Calculated properties

formula; space group; functional; remark; formation energy from the elements [eV per atom]; lab value
NiCuNbTa; P4mm; rSCAN; -; -0.03; -
YPdZnSi2; I-4m2; r2SCAN meta-GGA; -; -0.79; -
ScInS2; R-3m; r²SCAN+rVV10; doubtful: it includes the strain energy of another functional's geometry; -1.56; -
ZnAuCsTe₂; Cmme; DFT-LDA; -; -0.53; -
Hf₂CsN₃; P-3m1; DFT (PBEsol); -; -1.45; -
Nb4AsP3; Cm; r2SCAN meta-GGA; -; -1.03; -
In₂TaTi; P4/mmm; DFT (PBEsol); -; -0.02; -
B₃P₂Bi; P3m1; r2SCAN meta-GGA; -; 0.18; -
NbTi3Si2Ge2; Pmmm; r2SCAN meta-GGA; -; -0.44; -
Cd5HgS5Se; P3m1; vdW-DF3-opt1; doubtful: it includes the strain energy of another functional's geometry; -0.59; -
BiIn₂NaI₆; R3; PET-MAD-S 1.6 (machine-learned potential); -; -0.83; -
SnCuBa; P-6m2; DFT (PBEsol); -; -0.38; -
Cu₂RhSc; I4/mmm; HSE06 hybrid DFT; doubtful: it includes the strain energy of another functional's geometry; -0.55; -
Hf2ZrTa3Ti6; Cmmm; r2SCAN meta-GGA; -; 0.09; -
Hf₂CSb; P6₃/mmc; SevenNet-l3i5 (machine-learned potential); doubtful: it relaxed to a cell whose proportions differ from the given one's by over 8%; -0.83; -
Zn₃Se₂Te; Imm2; DFT (PBEsol); -; -0.57; -
AgLi₂PSe₂S₂; Fmm2; r2SCAN meta-GGA; -; -0.74; -
InPt₂Sr₂; Immm; HSE06 hybrid DFT; doubtful: it includes the strain energy of another functional's geometry; -0.86; -
BiPO₄; Cmcm; r²SCAN+rVV10; -; -2.14; BiPO4 (monoclinic, P21/c): formation enthalpy = -1173 kJ/mol, or -2.026 eV/atom
ZnTiF6; Fm-3m; HSE06 hybrid DFT; -; -3.21; -
In₆PAs₅; P3m1; r2SCAN meta-GGA; -; -0.38; -
CaAlGaTe4; Ama2; PET-OMat-S (machine-learned potential); -; -0.74; -
In₂Zn₂SrBa; P-3m1; r2SCAN meta-GGA; -; -0.43; -
ordered In₀.₂₅Ga₀.₇₅Sb; P-43m; HSE06 hybrid DFT; -; -0.23; -